Simulation summary

organosilicate glass (SiCOH) with one methyl group to three Si (modelled as Si30C10O55H30), reaction Si-CH3 + H2S → Si-SH + CH4 of one molecule with one Si-CH3 bond, at one 1.84 Å bond picked for a low transition state, with the attacked Si bonded to 3 O and 1 C, and the leaving C to 3 H and 1 Si at angles of 109°, 111° and 112° to the bond by rev-vdW-DF2 on r2SCAN+rVV10 geometries (remark: the same calculation in r2SCAN+rVV10 missed its lab check on reaction energies; the glass is a bond-switching model) → reaction energy (relative to the gas-phase molecule and pristine glass, by-product in the gas phase, negative if exothermic) -0.59 eV
otherwise adsorbate-free Ge(001)-(2×1), reaction I* + H* → HI(g) (recombinative desorption) at neighbouring atoms of two dimers in one row (Ge-I and Sn-H), 2.56 nm² supercell by rev-vdW-DF2//r2SCAN+rVV10 (remark: not checked against measurements) → reaction energy ΔEr to the isolated products 1.38 eV
decomposition of SiH2I2* to SiHI2* + H* over silicon-terminated NiSi2(111) with preadsorbed chlorine (8.7 atoms/nm²), supercell area of 1.15 nm² by optB88-vdW//rev-vdW-DF2 (remark: not checked against measurements; the surface itself rearranges; an adsorbed state may be short-lived) → surface reaction energy ΔE, each adsorbate in its own cell 1.03 eV
H abstraction from adsorbed SiHOC(CH3)(CHC(CH3)(O)) to give adsorbed SiOC(CH3)(CHC(CH3)(O)) and adsorbed H on the Sc/Si-terminated ScSi(010) surface (axes c < a < b) by r2SCAN+rVV10//rev-vdW-DF2 (remark: not checked against measurements) → surface reaction energy ΔE, each adsorbate in its own cell 0.05 eV
OH-covered a-SiO2 with 4.1 OH nm⁻², reaction O-H* + O-Co(iPr-amd)* → (O)2Co* + HiPr-amd (later ligand exchange; following O-H* + Co(iPr-amd)2 → O-Co(iPr-amd)* + HiPr-amd; the grafted Co is bonded to one O of the surface; iPr-amd = N,N'-diisopropylacetamidinato), 1.45 nm² supercell by HSE06-D3(BJ)//r2SCAN+rVV10 (remark: not checked against measurements; its electronic state is in doubt; may be largely strain; one patch of a glass that a learned potential made; the initial surface has a lower form; the reference surface isn't in its lowest form) → reaction energy ΔEr to the isolated products 1.18 eV, ΔE_rxn (adsorbed products, before desorption) -1.22 eV
H loss from Si3H8* to form SiH3SiHSiH3* and H* on the Si-terminated (112) facet of tetragonal-phase WSi2 already carrying 14.5 Si adatoms per nm², supercell area of 1.24 nm² by RPBE//rev-vdW-DF2 (remark: not checked against measurements; the surface itself rearranges; the layer rearranges into a lower form than its reference; an adsorbed state may be short-lived; the search may have missed a lower arrangement of the layer) → surface reaction energy ΔE, each adsorbate in its own cell -1.19 eV
Si(110), with one H on each top Si atom, etch step (*Si)(*SiH)2SiH + F2(g) → (*Si)(*SiH)2SiF + HF(g) (F2 replacing H), 1.25 nm² cell by HSE06-D3(BJ)//r2SCAN+rVV10 with a CCSD(T) cluster correction (remark: not checked against measurements) → ΔE (separated reactants → separated products) -6.74 eV
Ta3N5 (amorphous), reaction Ta-N + CH3OH → Ta-OCH3 + H-N of one molecule with one Ta-N bond, site: one bond selected for low TS energy, length: 2.11 Å, attacked Ta neighbours: 6 N, leaving N neighbours: 4 Ta, angles to the bond at N: 95°, 119°, 148° by r2SCAN+rVV10 (remark: this method missed its lab check on reaction energies; a learned potential made the glass; other bonds change too; the search is unsure in glasses with a metal; the attacked bond doesn't fully break) → reaction energy ΔE referenced to the isolated molecule and the bare glass, negative if favorable 0.34 eV
H-covered Si0.5Ge0.5(100) surface (2×1, 1 H on each dimer atom), etch step (*Ge)(*Si)(*SiH)GeH + H2O2(g) → (*Ge)(*SiH)GeH(OH) + *Si(OH) (H2O2 breaking the Ge-Si back bond), at the Ge initially bonded to H (1.54 Å), Si (2.40 Å), Si (2.46 Å) and Ge (2.44 Å), breaking its 2.40 Å bond, 1.22 nm² cell by HSE06-D3(BJ)//r2SCAN+rVV10 (remark: not checked against measurements; one random arrangement of the alloy) → energy of reaction (infinitely separated reactants to product) -3.37 eV
breakdown of Al(CH3)F already adsorbed on platinum (111) into AlF* and CH3* by rev-vdW-DF2 (remark: this method puts whole depositions too far uphill; a bond is so stretched that an adsorbate may be little more than its pieces) → surface reaction energy ΔE, each adsorbate in its own cell -0.37 eV
SiF2I2(ads) → SiFI2(ads) + F(ads) on CoSi2(110) with mixed Co/Si termination by optB88-vdW//rev-vdW-DF2 (remark: not checked against measurements) → surface reaction energy ΔE, each adsorbate in its own cell -0.74 eV
splitting of surface-bound NH3 into surface-bound NH2 and H on the iridium (211) surface already carrying 1.6 cyclopentadienyl ligands per square nanometer, supercell area of 1.82 nm² by RPBE//rev-vdW-DF2 (remark: not checked against measurements) → surface reaction energy ΔE, each adsorbate in its own cell -0.60 eV
reaction Mo(N(CH3)2)2N* → Mo(N(CH3)2)2* + N* on Mo/N-terminated β-Mo2N(001) by optB88-vdW//rev-vdW-DF2 (remark: this method puts whole depositions too far uphill) → surface reaction energy ΔE, each adsorbate in its own cell 0.21 eV
hydroxylated alpha-phase Al2O3(1-102) carrying 4.1 on-top OH and 4.1 bridging OH per nm², etch step HF(g) → F (on 1 Al) + H (on 1 O) (HF splitting its H-F bond, starting over Al and O), cell area 1.22 nm² by RPBE//r2SCAN+rVV10 (remark: not checked against measurements) → energy of reaction (infinitely separated reactants to product) -1.50 eV
the reaction CHCHCHC* → C2H2* + CHC* on Si/Ti-terminated C54-TiSi2(131) (axes a < b < c) by RPBE//rev-vdW-DF2 (remark: not checked against measurements) → surface reaction energy ΔE, each adsorbate in its own cell 0.50 eV
amorphous SiOCN with 11% H (modelled as Si40O40N18C10H14), reaction Si-O + HCl → Si-Cl + H-O of one molecule with one Si-O bond, at one 1.62 Å bond picked for a low transition state, with the attacked Si bonded to 3 O and 1 N, and the leaving O to 2 Si at an angle of 111° to the bond by rev-vdW-DF2 on r2SCAN+rVV10 geometries (remark: the same calculation in r2SCAN+rVV10 missed its lab check on reaction energies; the glass is a bond-switching model; the attacked bond doesn't fully break) → reaction energy ΔE referenced to the isolated molecule and the bare glass, negative if favorable 0.24 eV
elementary step CH2NH* → CH2* + NH* over Al/Cu-terminated CuAl2(101) (θ phase) by optB88-vdW//rev-vdW-DF2 (remark: not checked against measurements) → surface reaction energy ΔE, each adsorbate in its own cell -0.37 eV
Zr(C2H5)I3* + H* → ZrI3* + C2H6* step on Al-terminated ZrAl3(110) with the D0₂₃ structure by rev-vdW-DF2 (remark: this method puts whole depositions too far uphill) → surface reaction energy ΔE, each adsorbate in its own cell 0.09 eV
reaction Ni(CH3CH(CH2)CH3)(tmeda)Cl* → Ni(tmeda)Cl* + CH3CH(CH2)CH3* on Al-terminated NiAl(100), tmeda: tetramethylethylenediamine by rev-vdW-DF2 (remark: this method puts whole depositions too far uphill) → surface reaction energy ΔE, each adsorbate in its own cell -3.24 eV
Hf(CH2)(CH3)(ads) → Hf(CH3)(ads) + CH2(ads) on HfSi(210) (Si termination, cell axes b < c < a) by r2SCAN+rVV10//rev-vdW-DF2 (remark: this method puts whole depositions too far uphill) → surface reaction energy ΔE, each adsorbate in its own cell 0.51 eV
the reaction NiCpN* → Ni(Cp)* + N* on Al-terminated Ni2Al3(10-11) by optB88-vdW//rev-vdW-DF2 (remark: this method puts whole depositions too far uphill) → surface reaction energy ΔE, each adsorbate in its own cell -1.70 eV
hydroxylated (0001) surface of hexagonal La2O3 with 10.0 OH groups per nm², reaction O-H* + O-AlMeCl* → (O)2AlCl* + CH4 (later ligand exchange; following O-H* + AlMe2Cl → O-AlMeCl* + CH4; the grafted Al is bonded to one O and one OH of the surface), 1.20 nm² supercell by r2SCAN+rVV10 (remark: not checked against measurements) → reaction energy ΔEr to the isolated products 0.52 eV, ΔEr at the best site identified, products at infinite separation -0.45 eV, ΔE_rxn (adsorbed products, before desorption) 0.96 eV
decomposition of surface-bound SiCl2F to surface-bound SiClF and Cl on Si-terminated ZrSi2(021) (c < a < b) by r2SCAN+rVV10//rev-vdW-DF2 (remark: not checked against measurements) → surface reaction energy ΔE, each adsorbate in its own cell -0.70 eV
cyclo[CCH(O)CHCHCH]* + O* → cyclo[C(O)CCHCHCH]* + OH* on Cu(111) by rev-vdW-DF2 (remark: not checked against measurements) → surface reaction energy ΔE, each adsorbate in its own cell -0.81 eV